Crystal & System & Method & Remark & Segregation energy from a substitutional site in bulk W (negative if bound) (most stable site) [eV] \\
\hline
Al impurity at the Sigma 3 (112) symmetric tilt boundary about [1-10] in bcc W & solute concentration at the boundary of 1 atom/0.74 nm² & RPBE & the same calculation in r2SCAN missed its lab check & -0.14 \\